DFT results

Compound, System, Theory, Remark, "Lowest segregation energy, referenced to a substitutional site in bulk NiSi2 (negative values favour segregation) [eV]"
B on the Si site at the Σ11 (113)[1-10] symmetric tilt grain boundary in fluorite NiSi2, one solute atom per 0.72 nm², r2SCAN, not checked against measurements; the solute relaxes over 1 Å off that site, -1.05